With rev-vdW-DF2//r2SCAN+rVV10, we obtain for the reaction O-H* + AlMe3 → O-AlMe2* + CH4 (first ligand exchange) on Si(100)-2×1 saturated with coadsorbed OH and H (one pair per dimer, all OH on one side of the row) (cell area 1.18 nm²) (remark: not checked against measurements) an E_ads before reaction (negative = bound) of -1.21 eV, an overall reaction energy ΔE (isolated reactants → isolated products) of -2.31 eV, an E_rxn at the preferred site among those considered (non-interacting reactants to non-interacting products) of -2.45 eV, a ΔE (separated reactants → adsorbed products, before desorption) of -2.47 eV and an E_des of the gas-phase product of 0.16 eV. With HSE06-D3(BJ)//r2SCAN+rVV10 with a CCSD(T) cluster correction, we obtain for the etch step (*O)3Si(OCH3) + H2O(g) → (*O)2Si(OCH3)(OH) + *OH (H2O breaking the Si-O back bond) on α-cristobalite SiO2(101) slab terminated by 4.9 single Si–OH groups per nm² of surface (cell area 1.63 nm²) (remark: not checked against measurements) an E_ads of the reactant (negative if bound) of -0.67 eV and a ΔE_rxn from isolated reactants to product of 0.71 eV. With RPBE//r2SCAN+rVV10, we obtain for the reaction O-H* + InMe3 → O-InMe2* + CH4 (first ligand exchange) on hydroxylated wurtzite ZnO(0001), with 5.6 bridging OH per nm² (1.08 nm² cell) (remark: not checked against measurements; the polar slab has an unscreened field) a reactant adsorption energy (negative if bound) of -0.19 eV, a reaction energy ΔE, separated reactants → separated products of -1.32 eV, an energy change from the separated reactants to the separated products, at the energetically preferred site found of -1.37 eV, a reaction energy ΔE, separated reactants → adsorbed products (before desorption) of -1.12 eV and a desorption energy of the gas-phase product of -0.19 eV. Calculations on the reaction O-H* + AlMe2(OiPr) → O-AlMe(OiPr)* + CH4 (first ligand exchange) on hydroxylated monoclinic HfO2(001), with 7.6 bridging OH per nm² (cell area 1.06 nm²) with r2SCAN+rVV10 (remark: not checked against measurements) yield an E_ads before reaction (negative = bound) of -2.90 eV, an overall reaction energy ΔE (isolated reactants → isolated products) of -2.71 eV, an E_rxn at the preferred site among those considered (non-interacting reactants to non-interacting products) of -4.38 eV, a ΔE (separated reactants → adsorbed products, before desorption) of -2.90 eV and an E_des of the gas-phase product of 0.19 eV. With RPBE//r2SCAN+rVV10, we obtain for the reaction SiHCl3(g) → SiCl3* + H* (dissociative adsorption) at the two atoms of one dimer (bare Ge and bare Ge) on bare Si(001)-2×1 surface (2.36 nm² supercell) (remark: not checked against measurements) a reactant adsorption energy (negative if bound) of 0.20 eV and an energy of reaction, from isolated reactants to product of -0.85 eV. With RPBE//r2SCAN+rVV10, we obtain for the reaction NH2(g) + H* → NH3(g) (abstraction by a radical) at a surface Si atom on H-covered 4H-SiC(0001) (0.98 nm² cell) (remark: not checked against measurements) an E_ads before reaction (negative = bound) of 0.03 eV, an overall reaction energy ΔE (isolated reactants → isolated products) of -1.04 eV, a ΔE (separated reactants → adsorbed products, before desorption) of -1.00 eV and an E_des of the gas-phase product of -0.04 eV. With HSE06-D3(BJ)//r2SCAN+rVV10, we obtain for the ligand transfer F* + Hacac → acac* + HF, which hands acac to a top Al atom (originally bonded to 2 O and 2 F) on amorphous Al2O3 with 7.2 F per nm² (1.11 nm² cell) (remark: not checked against measurements; one patch of a glass that a learned potential made; the surface is metastable, as it has a lower form) a reactant adsorption energy before reaction (negative means binding) of -1.71 eV, an overall reaction energy, separated reactants to separated products of -0.62 eV, a reaction energy before product desorption, relative to the separated reactants of -0.45 eV, a desorption energy of the volatile product of -0.17 eV and a reaction energy from the separated reactants to the separated products, in the surface's lowest form found of -0.76 eV. Calculations on the etch step (*N)2(*NH)SiF + H2O(g) → (*N)2SiF(OH)···*NH2 (H2O adding across the Si-N back bond (to *NH)) on β-Si3N4(0001) passivated by 6.0 NH2 and 6.0 NH per nm² (1.50 nm² supercell) with ωB97M-V//r2SCAN+rVV10 with a CCSD(T) cluster correction (remark: not checked against measurements) yield a reactant adsorption energy before reaction (negative means binding) of -0.41 eV and a reaction energy referenced to the separated reactants of 0.68 eV.